Simulation summary

RPA@PBEsol run on Mn4Al3Zn (I4/mmm) (remark: doubtful: it includes the strain energy of another functional's geometry) finished: ΔH_mix relative to MnAl (P4/mmm) and MnZn (P4/mmm) = -5.524 meV per atom